Computed values

With harmonic transition-state theory on rev-vdW-DF2, we obtain for the reaction Rh(cod)(Cp)* → Rh(cyclo[CH2CH2CHCHCH2CHCHCH])(Cp)* + H* on Rh(111) precovered with 5.1 O per nm² (1.57 nm² cell, cod: 1,5-cyclooctadiene) (remark: this method missed its lab check on clean surfaces' barriers; may be too fast, as any rise to the separated fragments isn't counted) a log10(k1/s⁻¹), forward step, T = 200 °C of 7.2, a log10(k1/s⁻¹), forward step, T = 300 °C of 8.4 and a log10(k1/s⁻¹), forward step, T = 400 °C of 9.2.
Calculations on the surface reaction Hacac(ads) → acac(ads) + H(ads) on Ru(0001) (Hacac: acetylacetone (enol), acac: acetylacetonate) with harmonic transition-state theory on optB88-vdW//rev-vdW-DF2 (remark: the same calculation in rev-vdW-DF2 missed its lab check on barriers) yield a log10(k1/s⁻¹), forward step, T = 200 °C of 7.7, a log10(k1/s⁻¹), forward step, T = 300 °C of 8.7, a log10(k1/s⁻¹), forward step, T = 400 °C of 9.4, a log10 of the backward rate constant in site⁻¹ s⁻¹ at 300 °C and unit coverages of 3.1 and a log10 of the reactive sticking probability at 300 °C of 0.0.
Calculations on OH* → H* + O* on Si-terminated NiSi2(111) with harmonic transition-state theory on rev-vdW-DF2 (remark: this method missed its lab check on barriers) yield a log10(k1/s⁻¹), forward step, T = 200 °C of -2.0, a log10(k1/s⁻¹), forward step, T = 300 °C of 0.5, a log10(k1/s⁻¹), forward step, T = 400 °C of 2.3 and a log10 of the backward rate constant in site⁻¹ s⁻¹ at 300 °C and unit coverages of 6.9.
With harmonic transition-state theory on rev-vdW-DF2, we obtain for cyclo[C(CH2CH3)CHCH(O)CHCHCH]_ad + O_ad → cyclo[C(CHCH3)CHCH(O)CHCHCH]_ad + OH_ad on the (111) surface of Mo (remark: this method missed its lab check on barriers) a log10(kf/s⁻¹) at 200 °C, per site at unit coverages of 6.1, a log10(kf/s⁻¹) at 300 °C, per site at unit coverages of 7.3, a log10(kf/s⁻¹) at 400 °C, per site at unit coverages of 8.1 and a log10 of the backward rate constant in site⁻¹ s⁻¹ at 300 °C and unit coverages of 9.2.
With harmonic transition-state theory on optB88-vdW//rev-vdW-DF2, we obtain for CH2C(CH)CH* → CHC(CH)CH* + H* on the Si-terminated (10-11) surface of hexagonal MoSi2 (remark: the same calculation in rev-vdW-DF2 missed its lab check on barriers; a much lower path may exist) a log10(k1/s⁻¹), forward step, T = 200 °C of 2.7, a log10(k1/s⁻¹), forward step, T = 300 °C of 4.5, a log10(k1/s⁻¹), forward step, T = 400 °C of 5.8 and a log10 of the backward rate constant in site⁻¹ s⁻¹ at 300 °C and unit coverages of 5.0.
Calculations on the surface reaction AlI(ads) → Al(ads) + I(ads) on Al/Sc-terminated Al3Sc(111) with harmonic transition-state theory on rev-vdW-DF2 (remark: this method missed its lab check on barriers) yield a log10(k1/s⁻¹), forward step, T = 200 °C of 12.3, a log10(k1/s⁻¹), forward step, T = 300 °C of 12.3, a log10(k1/s⁻¹), forward step, T = 400 °C of 12.3, a log10 of the backward rate constant in site⁻¹ s⁻¹ at 300 °C and unit coverages of 9.9 and a log10 of the reactive sticking probability at 300 °C of 0.0.
With harmonic transition-state theory on RPBE//rev-vdW-DF2, we obtain for splitting of IrCl(CO)3* into co-products IrCl(CO)2* and CO* on the (111) face of iridium (remark: it probably has a faster way to split) a log10(k1/s⁻¹), forward step, T = 200 °C of 12.4, a log10(k1/s⁻¹), forward step, T = 300 °C of 12.5, a log10(k1/s⁻¹), forward step, T = 400 °C of 12.5, a log10 of the backward rate constant in site⁻¹ s⁻¹ at 300 °C and unit coverages of 5.5 and a log10 of the reactive sticking probability at 300 °C of 0.0.
With harmonic transition-state theory on r²SCAN+rVV10//rev-vdW-DF2, we obtain for the Al–Br scission step Al(CH3CH(CH2)CH3)Br(a) → Al(CH3CH(CH2)CH3)(a) + Br(a) on the γ-TiAl(110) slab with Al termination (remark: the same calculation in rev-vdW-DF2 missed its lab check on barriers; the slab's lower magnetic state isn't used) a log10(k1/s⁻¹), forward step, T = 200 °C of 10.9, a log10(k1/s⁻¹), forward step, T = 300 °C of 11.1, a log10(k1/s⁻¹), forward step, T = 400 °C of 11.3 and a log10 of the backward rate constant in site⁻¹ s⁻¹ at 300 °C and unit coverages of 11.8.
Calculations on the reaction SiH2F2* → SiH2F* + F* on Ru/Si-terminated CsCl-type RuSi(110) with harmonic transition-state theory on r²SCAN+rVV10//rev-vdW-DF2 (remark: the same calculation in rev-vdW-DF2 missed its lab check on barriers; it probably has a faster way to split) yield a log10(k1/s⁻¹), forward step, T = 200 °C of -0.8, a log10(k1/s⁻¹), forward step, T = 300 °C of 1.6, a log10(k1/s⁻¹), forward step, T = 400 °C of 3.3, a log10 of the backward rate constant in site⁻¹ s⁻¹ at 300 °C and unit coverages of 9.5 and a log10 of the reactive sticking probability at 300 °C of 0.0.
With harmonic transition-state theory on RPBE//rev-vdW-DF2, we obtain for the elementary step SiBr3I* + * → SiBr2I* + Br* on Mo3Si(110) with Si termination (remark: DFT didn't follow the whole path; the reactant is unbound in this method, so this means little) a log10(k1/s⁻¹), forward step, T = 200 °C of 11.6, a log10(k1/s⁻¹), forward step, T = 300 °C of 11.8 and a log10(k1/s⁻¹), forward step, T = 400 °C of 11.9.
Calculations on the dissociation of adsorbed CNH2 into adsorbed CNH and H on Si/Ti-terminated C54 TiSi2(131) (a < b < c setting) with harmonic transition-state theory on r²SCAN+rVV10//rev-vdW-DF2 (remark: the same calculation in rev-vdW-DF2 missed its lab check on barriers) yield a log10(k1/s⁻¹), forward step, T = 200 °C of 0.7, a log10(k1/s⁻¹), forward step, T = 300 °C of 2.9, a log10(k1/s⁻¹), forward step, T = 400 °C of 4.5 and a log10 of the backward rate constant in site⁻¹ s⁻¹ at 300 °C and unit coverages of 4.0.
Calculations on splitting of CCHCCHCO* into co-products CHCCHC* and CO* on the (111) face of nickel with harmonic transition-state theory on RPBE//rev-vdW-DF2 yield a log10(k1/s⁻¹), forward step, T = 200 °C of 7.5, a log10(k1/s⁻¹), forward step, T = 300 °C of 8.6, a log10(k1/s⁻¹), forward step, T = 400 °C of 9.4 and a log10 of the backward rate constant in site⁻¹ s⁻¹ at 300 °C and unit coverages of -0.3.